Computed values

Cd substituting for Bi in a sheet of SnBiSbSe4 (1 in 4) was studied in PBE+D3(BJ) (remark: doubtful), where its work function equals 5.58 eV.

Within DFT (PBEsol), Co3Pd4 (space group C2/m) is found to have a magnetic moment of 0.99 μB/atom.

Within BLYP, a (10-11) film of In (about 12 Å thick, with Sb for the outermost In) is found to have a calculated band gap of 0.00 eV.

Measurements on HfSe2 (P-3m1) find a = 3.742, c = 6.16 Å and a density of 7.46 g/cm³. 1T-hafnium diselenide was studied in PBE+D3(BJ), where its lattice constant a equals 3.715 Å, its lattice constant c equals 6.078 Å, its density equals 7.689 g/cm³, its mean distance to the nearest neighbour equals 2.666 Å and its mean spacing of the layers equals 6.078 Å.

The (001) surface of GeO2 (space group I41/amd) (9.1 Å film) was studied in PBE+D3, where its surface energy equals 1.96 J/m2.

Within PET-OMat-S (machine-learned potential), HfTiCo2Sb2 (space group R3m) is found to have a volume of 17.9 Å³/atom.

A neutral W vacancy (next to 4 Co and 4 W) in TaCoW2 (space group F-43m) (32-atom cell, from the pure elements) was studied in DFT (PBEsol) (remark: not the ground state), where its formation energy equals 2.63 eV.

delta-titanium mononitride was studied in DFT (PBE), where its density of states within about 0.2 eV of the Fermi level equals 0.426 states/eV per atom and its mean Fermi velocity equals 7.017 10⁵ m/s.

Within DFT (PBE), InGa3As2Sb2 (space group Amm2) is found to have a lattice constant a of 4.302 Å, a lattice constant b of 8.631 Å and a lattice constant c of 12.21 Å.

An isolated sheet of iron(II) selenide (space group P4/nmm) (3 ML) was studied in rev-vdW-DF2 (remark: doubtful), where its density of states within about 0.2 eV of the Fermi level equals 0.740 states/eV per atom.

Within DFT (PBEsol), a neutral Ga vacancy (site 1 of 4) in Ga2AlN3 (space group Cm) (24-atom cell) is found to have a net spin moment of the cell of 2.991 μB and a largest spin moment on one atom of 0.482 μB.

A (010)-oriented surface of IrPtGeSi (space group Pmc2_1) (12.2 Å thick film) was studied in r2SCAN+SOC (remark: doubtful: it includes the strain energy of another functional's geometry), where its surface energy equals 2.05 J/m2.

The neutral sulfur vacancy in a sheet of Ge2SSe (36-atom supercell) was studied in DFT (PBEsol), where its height between the outermost atoms equals 2.646 Å, its mean outward shift of the defect site's first shell of neighbours equals -0.388 Å and its largest shift of a host atom equals 0.608 Å.

Within PBEsol+D3, the neutral sulfur vacancy in In4Se3S (space group P3m1) (32-atom supercell, referenced to the pure elements) (remark: doubtful: it includes the strain energy of another functional's geometry) is found to have a formation energy of 2.75 eV.

IrRh2Al3 (space group C2/m) was studied in DFT (PBEsol), where its lowest optical phonon at the zone centre (negative if imaginary) equals 117.6 cm⁻¹.

Within WC, a (0001)-oriented surface of hexagonal close-packed lutetium (10.9 Å thick film) is found to have a density of states within about 0.2 eV of the Fermi level of 2.269 states/eV per atom.